Calculated properties

Task: estimate the PET-OMAD-S (machine-learned potential) result for a neutral vacancy on the germanium sublattice (site 5 of 9) in ordered Ge0.9Si0.1 (R3m) (40-site supercell, μ_Si at the Si-rich limit).
Answer: defect formation energy 2.1 eV